Calculations on the reaction [C4H9S]* + Hf(NMe2)4 → NMe2* + [C4H9S]Hf(NMe2)3 (Hf(NMe2)4 = tetrakis(dimethylamido)hafnium) at a full inhibitor layer of butanethiol (bound by BuSH → C4H9S* + H*; 0.8 per nm²) on adsorbate-free amorphous HfO2 (1.19 nm² periodic slab model) with optB88-vdW//r2SCAN+rVV10 (remark: not checked against measurements; one patch of a glass that a learned potential made) yield a net reaction energy with reactants and products at infinite separation of 0.24 eV.